Computed values

According to PBE0, a defect pair of Nb substituting for Hf and Si substituting for Hf in monoclinic hafnium oxide has a complex binding energy for (Nb_Hf-Si_Hf)²⁺ from Nb_Hf¹⁺ + Si_Hf¹⁺ (positive if bound) of 0.15 eV, a complex binding energy for (Nb_Hf-Si_Hf)¹⁺ from Nb_Hf¹⁺ + Si_Hf⁰ (positive if bound) of 0.38 eV, a complex binding energy for (Nb_Hf-Si_Hf)⁰ from Nb_Hf⁰ + Si_Hf⁰ (positive if bound) of 0.06 eV, a complex binding energy for (Nb_Hf-Si_Hf)¹⁻ from Nb_Hf¹⁻ + Si_Hf⁰ (positive if bound) of 0.17 eV and a complex binding energy for (Nb_Hf-Si_Hf)²⁻ from Nb_Hf¹⁻ + Si_Hf¹⁻ (positive if bound) of 0.01 eV.
According to HSE06 hybrid DFT, a defect pair of Mg substituting for Zr and N substituting for O in monoclinic zirconia (remark: Mg_Zr–N_O(+5) has rearranged away from the named sites; Mg_Zr–N_O(+5) may not be converged) has a complex binding energy for (Mg_Zr-N_O)⁵⁺ from Mg_Zr⁰ + N_O⁵⁺ (positive if bound) of 3.12 eV.